DFT results

| Compound | Symmetry | Case | Functional | Remark | Result |
|---|---|---|---|---|---|
| β-Si3N4(0001) with 6.0 NH2 and 6.0 NH per nm² | - | band of the N-C stretch of CH3 bonded to N (the 3rd highest in wavenumber of 3 such; 2 modes per cell) at the reacting site after the step N-H* + Hf(NEtMe)4 → N-Hf(NEtMe)3* + HNEtMe, 1.5 nm² cell | rev-vdW-DF2 | such values missed their lab check in r2SCAN+rVV10; the product may have lower forms | harmonic vibrational frequency (intensity-weighted average) 976 cm-1 |
| MgO | Fm-3m | (311) surface plane, slab thickness 16.4 Å, surface cell 1×1, ions relaxed, plane spacing d = 0.63 Å at the cut, as-cut terminations O and Mg, O side, O atom at depth 1.18 Å (outermost atom at 0) | r2SCAN meta-GGA | may depend on the slab's thickness | atomic displacement along the outward surface normal from the bulk-truncated position -0.03 Å; in-plane displacement from the bulk position 0.02 Å; net Bader charge -1.58 e; minimum O-Mg distance 2.024 Å; on-site magnetic moment m 0.10 μB |
| InGaZnO4 in a low-density amorphous state at 4.75 g/cm³ | - | O atom (bonded to 1 In and 2 Ga; 3.08 Å from the defect) at an O vacancy (charge 0; the missing O was bonded to 1 In, 1 Ga and 1 Zn; nearest metals In at 1.7 Å, Ga at 1.7 Å, Zn at 2.4 Å, Ga at 3.0 Å and Zn at 3.7 Å) | r2SCAN meta-GGA | not checked against measurements; a learned potential made the glass; with the core hole its sign may differ | initial-state O 1s core-level binding energy shift relative to the O average in the defect-free film 0.01 eV; O 1s binding energy shift in the initial-state approximation, relative to the same atom without the defect -0.10 eV |
| shorted capacitor of wurtzite Al0.67Sc0.33N (0001) on Ti-ended TiN(111) and under Ru(0001) | - | 8 cation planes thick, ordered alloy with zigzag chains of the rarer cation, rock-salt TiN and hcp Ru strained to fit the film, abrupt single-domain model, polarized away from the top interface, at the interface that the polarization points away from | r2SCAN+rVV10 | not checked against measurements; the bottom electrode is strained by up to 5.6% | N_contacts/A for Al(film)–Ru(electrode) 14.5 per nm²; closest Al(film)···Ru(electrode) contact 2.86 Å; average Al–Ru contact length (Al in the film, Ru in the electrode) 2.98 Å |
| diamond cubic Si | Fd-3m | vacancy of Si next to interstitial H, charge 0, spin 1/2, about Cs symmetry, nucleus: Si with 4 Si at 2.34 to 2.38 Å, 5.95 Å from the atom with the most spin, mean of 2 alike | HSE06 hybrid DFT | the isotropic part lacks core polarization | ²⁹Si principal hyperfine coupling constant (smallest in magnitude) -12.3 MHz; ²⁹Si principal hyperfine coupling constant (intermediate in magnitude) -12.5 MHz; largest-magnitude principal component of A(²⁹Si) -21.3 MHz |
| HCl* + * → Cl* + H* on Ir(111), with * a surface site | - | - | rev-vdW-DF2 | - | Cl-H separation at the saddle point for the dissociating bond 1.37 Å; ν_imag of the transition state (magnitude, slab frozen) 114 cm-1; net Bader charge of the adsorbate at the transition state 0.02 e; ΔE_ZPE‡ for the forward reaction -0.05 eV |
| cymene adsorbed on Ru(10-15) | - | cymene: p-cymene | r2SCAN+rVV10//rev-vdW-DF2 | the same calculation in rev-vdW-DF2 missed its lab check | adsorption energy ΔE_ads (exothermic negative) -3.42 eV; formation energy relative to CH4(g) and H2(g) 6.43 eV |
| dissociative electron capture by gaseous ZrF(OH) to give Zr(OH)⁻ and atomic fluorine | - | - | CCSD(T)//ωB97X-D3(BJ) | not checked against measurements; a ground state's spin is unsure | thermodynamic threshold (T = 0 K) 6.09 eV |
| the reaction CH2CC* + O* → CHCC* + OH* on Mo(110) | - | - | rev-vdW-DF2 | not checked against measurements | ΔEr (each adsorbed species calculated separately) 0.71 eV |
| gas-phase reaction ZrI(NMe2)3 → ZrI(NMe2)2 + NMe2 | - | - | CCSD(T)//PBE0-D3(BJ) | not checked against measurements | DH_298 (bond dissociation enthalpy) 390.2 kJ mol⁻¹ |
| In-Ga-Zn oxide (amorphous, 4:2:3 metal atomic ratio) | - | In atom (neighbours O at 2.12, 2.16, 2.19, 2.20, 2.30 and 2.60 Å; nearest metal In at 3.33 Å; 6.97 Å from the defect) at an O vacancy (charge +1; the missing O was bonded to 2 In and 2 Zn; nearest metals In at 2.0 Å, Zn at 2.2 Å, Zn at 2.6 Å, In at 3.2 Å and In at 3.5 Å) | LAK on r2SCAN geometries | not checked against measurements; a learned potential made the glass; it may ionize in a larger cell; the isotropic part lacks core polarization; this form is never the stable one in HSE06 | ¹¹⁵In Fermi contact hyperfine coupling 147 MHz; weakest principal hyperfine coupling to the indium-115 nucleus 145 MHz; ¹¹⁵In HFCC (intermediate-magnitude principal component) 146 MHz; largest-magnitude principal value of the ¹¹⁵In hyperfine tensor 150 MHz |
| the gas-phase dissociation CHFBr2⁺ (rearranged) → CFBr2⁺ + H | - | - | ωB97M-V//ωB97X-D3(BJ) | not checked against measurements | ΔE of dissociation at 0 K 1.74 eV |
| OH-terminated a-MoO3 (4.1 OH/nm²) as a model for molybdenum native oxide | - | reaction O-H* + Ru(acac)2(CO)2 → O-Ru(acac)(CO)2* + Hacac (Ru(acac)2(CO)2 = bis(acetylacetonato)dicarbonylruthenium), at a gas pressure of 10 Pa, in a 1.46 nm² simulation cell | transition-state theory on HSE06-D3(BJ)//r2SCAN+rVV10 | r2SCAN+rVV10 missed its lab check on sticking probabilities; an upper limit; from a constrained structure, not a true saddle; one patch of a glass that a learned potential made; with estimated vibrations | log10 of the net turnover frequency in s⁻¹ at 150 °C, neglecting competing reactions -1.4; log10 of the net turnover frequency in s⁻¹ at 250 °C, neglecting competing reactions -2.1; log10 of the net turnover frequency in s⁻¹ at 350 °C, neglecting competing reactions -2.5; log10 of the net turnover frequency in s⁻¹ at 450 °C, neglecting competing reactions -2.8 |
| WF6 adsorbed on aminated monoclinic HfO2(001), with 3.8 bridging NH2 and 3.8 bridging OH per nm² | - | coverage 0.95 per nm², intact | RPBE-D3//r2SCAN+rVV10 | not checked against measurements; the surface is metastable, as it has a lower form; at best metastable, as a reacted form is lower in r2SCAN+rVV10 | adsorbate binding energy Eb (more negative = stronger binding) -0.51 eV |
| gaseous VMe | - | name: methylvanadium | ωB97X-D3(BJ) | - | zero-point energy EZP 0.912 eV; lowest harmonic vibrational wavenumber 453 cm-1; harmonic wavenumber of the highest-frequency mode 3093 cm-1 |
| monoclinic ZrO2 | P21/c | As on O's site, on the 4e site with 3 Zr + 1 O neighbours at a mean 2.21 Å | G0W0@r2SCAN + r2SCAN relaxation energies | the host's gap may be too narrow; not converged with the cell's size; not checked against measurements | trap level Et − Ev (3+/+) 2.75 eV; trap level Et − Ev (+/-) 3.53 eV |